DFT results

r2SCAN run on RuAl in Pm-3m, Ag solute, Δμi ≤ 0 and vacancy E_f ≥ 0 as the only bounds on the rich limits, no limits from other compounds (remark: this method missed its lab check; this route is in doubt) finished: Q (V_Ru mechanism, equilibrium, Ru-rich, from the most stable site) = 3.90 eV, equilibrium Ea for Al-vacancy-assisted diffusion from the ground-state site, Ru-rich = 6.88 eV, equilibrium Ea for Ru-vacancy-assisted diffusion from the ground-state site, Al-rich = 2.48 eV, Q (V_Al mechanism, equilibrium, Al-rich, from the most stable site) = 11.14 eV
optB86b-vdW on r2SCAN geometries run on RuTi in Pm-3m, Mo solute, Δμi ≤ 0 and vacancy E_f ≥ 0 as the only bounds on the rich limits, no limits from other compounds (remark: the same calculation in r2SCAN missed its lab check; this route is in doubt) finished: Q (V_Ru mechanism, equilibrium, Ru-rich, from the most stable site) = 7.24 eV, equilibrium Ea for Ru-vacancy-assisted diffusion from the ground-state site, Ti-rich = 5.32 eV